{"formula": "hydrolysis of Si(OSiH3)F2–OSiH3 (a cluster mimicking SiO2) at the Si–O bond promoted by HF(aq)", "case": "with 3 extra explicit solvent waters and 1 molar etchant, a second alternative (associative) to the lowest-lying pathway found", "xc": "ωB97M-V/C-PCM//B3LYP-D4", "remark": "this method missed its lab check", "free energy of activation ΔG_act (25 °C, max. rise from reactants or any prior minimum) [kJ/mol]": 76.0}
{"formula": "gas-phase electron-impact dissociative ionization MoF2 + e⁻ → F⁺ + MoF + 2e⁻", "xc": "r2SCAN-D4//ωB97X-D3(BJ)", "remark": "not checked against measurements", "thermochemical threshold at 0 K [eV]": 22.77}
{"formula": "a-In2O3", "case": "In atom (bonded to 6 O; 3.47 Å from the defect) at an O vacancy holding one H (charge +1; as H on metal; the missing O was bonded to 4 In; nearest metals In at 2.0 Å, In at 2.5 Å, In at 2.6 Å, In at 3.0 Å and In at 3.7 Å)", "xc": "HSE06 on r2SCAN geometries", "remark": "such values missed their lab check, which had only other elements; a learned potential made the glass", "¹¹⁵In NMR quadrupolar coupling parameter C_Q [MHz]": -179}
{"formula": "diffusive transport of hydrogen along the Σ3[1-10](111) symmetric tilt GB in molybdenum (bcc)", "xc": "RPBE", "remark": "the same calculation in r2SCAN missed its lab check", "segregation energy referenced to the solute's lowest-energy site in bulk Mo (negative values favor segregation) [eV]": -0.88}
{"formula": "aqueous cleavage of the Si-H bond of Si(OSiH3)3-H (a cluster model of silicon's native oxide) by HF with HCl", "case": "3 extra explicit H2O, [preassociated etchant] = 1 M, associative mechanism", "xc": "ωB97M-V/C-PCM//B3LYP-D4", "remark": "this method missed its lab check", "free energy of activation ΔG_act (25 °C, max. rise from reactants or any prior minimum) [kJ/mol]": 93.9, "log₁₀(k_TST/s⁻¹) per bond (25 °C, [preassociated etchant] = 1 M)": -3.7}
{"formula": "aqueous half-reaction [Fe(C6H5N3)(H2O)5]³⁺ + e⁻ ⇌ [Fe(C6H5N3)(H2O)5]²⁺", "case": "ligand, in any protonation state: benzotriazole", "xc": "ωB97M-V/C-PCM//B3LYP-D4 with no outer waters and a literature proton hydration energy", "remark": "the same calculation in ωB97M-V/SMD missed its lab check", "E°_red (vs. SHE) [V]": 2.41}
{"formula": "gaseous Bi(OMe)2⁺", "case": "singlet, cation of: dimethoxobismuth", "xc": "ωB97X-D3(BJ)", "energy of zero-point vibrations [eV]": 2.283}
{"formula": "OH-terminated amorphous HfO2 (6.7 OH nm⁻²)", "case": "reaction O-H* + AlMe2(OiPr) → O-AlMe(OiPr)* + CH4 (AlMe2(OiPr) = isopropoxodimethylaluminium), 1.19 nm² of surface per supercell", "xc": "ωB97M-V//r2SCAN+rVV10", "remark": "r2SCAN+rVV10 missed its lab check on barriers; one patch of a glass that a learned potential made", "ETS relative to the separated reactants [eV]": -1.67}